Computed values

LDA gives the (001) facet of CuAg2 (P4/nmm) (11.1 Å thick) a vacuum work function of 4.75 eV.

HISS predicts that the (110) facet of Zn4YSr3 (P4/mmm) (7.9 Å thick) has a vacuum work function of 3.02 eV.

r²SCAN gives the (010) facet of Cr2V (Cmcm) (12.2 Å thick) a vacuum work function of 4.89 eV.

LDA predicts that a (11-20) film of Au2InSn (about 8 Å thick (on the ordered crystal's own axes), with Ag for the outermost In) has a vacuum work function of 4.71 eV.

PBEsol predicts that a film, in (110) orientation, of Pd2Sc3Mg (about 12 Å thick, with lithium in place of the outermost magnesium) has a vacuum work function of 3.51 eV.

TASK gives the (110) facet of Ag8Sc (I4/mmm) (12.2 Å thick) a vacuum work function of 3.52 eV.

r2SCAN+SOC gives the (110) surface of Mg4Rh5Zn (P4/mmm) (8.7 Å film) a vacuum work function of 4.38 eV.

r²SCAN gives the (100) facet of Ni2CoTa (I-4m2) (5.4 Å thick) a vacuum work function of 4.48 eV.

PBEsol predicts that the (100) facet of Zn2PtTi5 (I4/mmm) (5.7 Å thick) has a vacuum work function of 4.08 eV.

r²SCAN predicts that the (100) surface of CdSn4Te5 (I4/m) (4.9 Å film) has a vacuum work function of 4.20 eV.

LDA gives the (10-10) facet of Bi2In6Co (P-62m) (20.7 Å thick) a vacuum work function of 4.48 eV.

HSE12 gives the (11-20) facet of CuAg6 (R-3) (11.2 Å thick) a vacuum work function of 4.01 eV.

PBEsol gives the (100) facet of Ni7Pd3 (C2/m) (6.4 Å thick) a vacuum work function of 4.66 eV.

BEEF-vdW predicts that the (100) facet of Ni2Fe3 (Pmna) (8.0 Å thick) has a vacuum work function of 4.92 eV.

HISS gives the (110) facet of Ti5Te4 (I4/m) (14.3 Å thick) a vacuum work function of 3.90 eV.

HSE12s gives the (110) facet of BiAu3Mg2 (P4/mmm) (9.4 Å thick) a vacuum work function of 4.11 eV.

HSE06 predicts that the (10-10) surface of Hf2AlC MAX phase (P63/mmc) (11.2 Å film) has a vacuum work function of 3.78 eV.

mBEEF gives the (010) surface of PtSeTe (C2/m) (6.0 Å film) a vacuum work function of 5.47 eV.

PBEsol predicts that the (10-10) facet of Cu3Sr (P6_3/mmc) (10.8 Å thick) has a vacuum work function of 3.47 eV.

r2SCAN+SOC gives the (0001) facet of C40 niobium digermanide (9.0 Å thick) a vacuum work function of 4.29 eV.

LDA predicts that the (001) facet of MoNb2Ge6 (C222) (13.4 Å thick) has a vacuum work function of 4.26 eV.

HSE06 predicts that a film, in (10-10) orientation, of Nb2YB6 (approximately 14 Å in thickness, {11-20}-oriented in the parent hexagonal frame, tantalum in place of the outermost niobium) has a vacuum work function of 5.34 eV.

optB88-vdW gives the (010) facet of ZnAgSr2 (Amm2) (9.1 Å thick) a vacuum work function of 1.87 eV.

PBEsol predicts that a film, in (110) orientation, of CuPd2Mg (thickness ≈ 11 Å) has a vacuum work function of 4.38 eV.

PBEsol gives the (110) surface of Zr8Sn (I4/mmm) (20.4 Å film) a vacuum work function of 4.10 eV.

r²SCAN gives the (100) surface of PtAu3In2 (C2/m) (19.0 Å film) a vacuum work function of 4.49 eV.

r²SCAN gives a (100) film of Ni5Ge (about 11 Å thick, with Pd for the outermost Ni) (remark: doubtful) a vacuum work function of 4.55 eV.

HSE06 gives a film, in (010) orientation, of AgFeY3 (film thickness ~8 Å, plane indexed on the ordered lattice) a vacuum work function of 2.86 eV.

r²SCAN gives the (101) surface of Sr5Mg4Zn (P4/mmm) (4.0 Å film) a vacuum work function of 2.87 eV.

r2SCAN+rVV10 predicts that a film, in (001) orientation, of Ta3GeSi5 (thickness ≈ 13 Å, indexed as {0001} in the underlying hexagonal cell, Pt substituted for the outermost Si) has a vacuum work function of 4.96 eV.

PBEsol predicts that a film, in (110) orientation, of AlCuNiTi (thickness ≈ 8 Å) has a vacuum work function of 4.37 eV.

r²SCAN predicts that the (11-20) facet of LaLuO2 (R-3m) (10.1 Å thick) has a vacuum work function of 2.96 eV.